DFT results

Within PBEsol ΔSCF on r2SCAN+rVV10 geometries, a surface Zr atom (bonded to 5 O, and to O of the adsorbate; 0.9 Å below the adsorbate-free surface's top heavy atom) beside reacted MeOH (split into CH3O (on Zr) and H (on O)) on bare monoclinic ZrO2(001) (coverage 0.93 per nm²) (remark: its lab check passed, but had no case like this; the surface is metastable, as it has a lower form; its calibration, in a metal, may not carry over; other products may be lower; less sure for a transition metal in a compound) is found to have a Zr 3d5/2 BE (vs. E_vac of the adsorbate-free surface, one-point calibration to experiment) of 186.90 eV.